crystal  symmetry  case  theory  remark  result
MgO in the rock-salt structure  -  (111) film, -1% epitaxial strain, R$\bar{3}$m structure  DFT (LDA)  not checked against measurements  ΔE$_{strain}$ relative to the unstrained structure 4.9 meV per formula unit; mean in-plane stress σ$_{∥}$ (tension positive) -4.4 GPa
trigonal tellurium  #152  fluorine at an interstitial site (F$_{\mathrm{i}}$)  r²SCAN+rVV10  -  QTAIM charge of the F atom with the defect in the +1 charge state -0.76 e; QTAIM charge of the F atom with the defect in the -1 charge state -0.80 e
reaction Zn(C2H5)(hfac)* → Zn(hfac)* + C2H5* on Rh(111)  -  hfac: hexafluoroacetylacetonate  harmonic transition-state theory on r²SCAN+rVV10//rev-vdW-DF2  the same calculation in rev-vdW-DF2 missed its lab check on barriers; the slab's lower magnetic state isn't used  200 °C forward rate constant, log10(k/s⁻¹) 11.4; 300 °C forward rate constant, log10(k/s⁻¹) 11.6; 400 °C forward rate constant, log10(k/s⁻¹) 11.7; common logarithm of the rate constant of the back reaction in s⁻¹ per site, at 300 °C and unit coverages 10.7; common logarithm of the reaction probability per molecule striking the surface from the gas at 300 °C 0.0
perovskite SrTiO3 with 2 La for Sr and 2 Ga for Ti in 8 formula units  -  one quasi-random cell, stress-free, space group Amm2, pseudocubic axes a ≤ b ≤ c  PBEsol on r²SCAN+rVV10 geometries  not checked against measurements; its symmetry isn't settled  site-averaged aa component of the O Born effective charge tensor -3.00 e; mean Born effective charge Z*$_{bb}$ of O -2.98 e; mean Born effective charge Z*$_{cc}$ of O -2.98 e
isolated slab with 6 metal-atom layers built from bulk ferroelectric Pca21 HfO$_{2}$ in the (010) orientation  -  polar axis ∥ c, surface O-to-F exchange (2 F per O) at a coverage of 2 exchanged O per 26 Å² on each face  one-shot HSE06 on r²SCAN+rVV10 orbitals and geometries  not checked against measurements; the k-mesh can miss a band edge  mean ionization potential (IP) of the top and bottom surfaces 8.31 eV; χ (mean of both faces) 2.29 eV; computed VBM–CBM gap (counting any surface states) 6.02 eV
clean Co(0001) surface  -  bis(ethylcyclopentadienyl)ruthenium adsorbed on a full inhibitor layer of (dimethylamino)trimethylsilane (bound by SiMe3(NMe2) → SiC5H14N* + ½ H2; 2.0 per nm²), less one molecule per cell,, 1.47 nm² supercell  rev-vdW-DF2//r²SCAN+rVV10  not checked against measurements  molecular adsorption energy, E(surface + molecule) − E(surface) − E(molecule) -1.13 eV
dissociative attachment of a free electron to CH$_{2}$Br$_{2}$ (gas phase, products CH$_{2}$Br⁻ and Br)  -  -  r²SCAN-D4//ωB97X-D3(BJ)  not checked against measurements  0 K thermochemical threshold energy 1.92 eV
gas-phase dissociation MgCp(SMe)⁻ → MgCp + SMe⁻  -  -  ωB97M-V//ωB97X-D3(BJ)  not checked against measurements  dissociation energy at 0 K 1.71 eV
the aqueous reaction H2O + H8O6Si4 (SMILES O[Si]1(O)O[SiH2]O[SiH2]O[SiH2]O1) → Si(OH)3(OSiH2OSiH2OSiH2OH)  -  undissociated molecules at 1 mol/L in pure water, no explicit solvent  ωB97M-V/SMD//B3LYP-D4  checked against only a few measurements  Gibbs free energy change for the reaction at 25 °C 27.7 kJ mol⁻¹; E$_{el}$(products) − E$_{el}$(reactants) -7.5 kJ mol⁻¹
Hg$_{4}$Ni  #229  r2SCAN-relaxed structure  LAK  -  average Fermi velocity 7.23 ×10⁵ m/s
gaseous SiH3CH2  -  -  ωB97M-V//ωB97X-D3(BJ)  -  spin multiplicity M of the ground electronic state 2
gas-phase dissociative ionization e⁻ + Ga(NEt2)2 → Ga(NEt2) + NEt2⁺ (rearranged) + 2 e⁻  -  -  ωB97M-V//ωB97X-D3(BJ)  not checked against measurements  0 K thermochemical threshold energy 6.04 eV